DFT results

When a 2D form of Bi2Sb4SeTe8 (space group Cm) (1 layer) is calculated with rVV10, the formation energy is -0.1 eV per atom.

When the (11-20) surface plane of intermetallic BaPdAgZn (space group R3m) (9.0 Å film) is calculated with r2SCAN+D3(BJ)-ATM, the work function is 3.1 eV.

When a palladium atom occupying a rhodium lattice site in intermetallic NbRhNi2 (space group Pmmn) (1 in 8) is calculated with DFT (r2SCAN), the substitution energy is 0.4 eV.

We ran vdW-DF3-opt2 on In substituting for Mg in Sr3Mg2Cu2As4 (space group P-3m1) (1 in 8) (remark: doubtful: it includes the strain energy of another functional's geometry) and found that its substitution energy is 1.7 eV.

When a neutral germanium vacancy (site 2 of 15) in Ge15C (space group P1) (32-atom cell) is calculated with SCAN, the density of states within about 0.4 eV of the Fermi level is 0.182 states/eV per atom.

When Bi substituting for Co in B2 TiCo (space group Pm-3m) (1 in 16) is calculated with AM05, the density of states within about 0.4 eV of the Fermi level is 1.233 states/eV per atom, the spin polarisation near the Fermi level is 3.40 %, the net spin moment of the cell is 8.83 μB and the largest spin moment on one atom is 0.884 μB.

When the (10-10) surface plane of intermetallic La2Sc (space group R32) (3.6 Å film) is calculated with BEEF-vdW, the density of states within about 0.2 eV of the Fermi level is 2.654 states/eV per atom.

We ran DFT (r2SCAN) on intermetallic Mg3Ir2PtIn3 (space group P-62m) and found that its density of states within about 0.4 eV of the Fermi level is 0.400 states/eV per atom.

When TiNbSi4 (titanium niobium silicide) (space group F222) is calculated with DFT (r2SCAN), the density of states within about 0.2 eV of the Fermi level is 0.243 states/eV per atom.

We ran DFT-PBEsol on the (100) surface plane of ordered Sn0.4Si0.2Ge0.4 (space group C2/m) (9.4 Å film) (remark: doubtful) and found that its density of states within about 0.2 eV of the Fermi level is 0.546 states/eV per atom.

When the (0001) surface plane of intermetallic VRh3 (space group P63/mmc) (12.8 Å film) is calculated with DFT-PBEsol, the surface energy is 2.7 J/m².

When a neutral gold vacancy (5-fold site) in intermetallic Y2PdAu3Ga4 (space group P-4m2) (30-atom cell, from the pure elements) is calculated with DFT-PBEsol, the formation energy is 1.3 eV.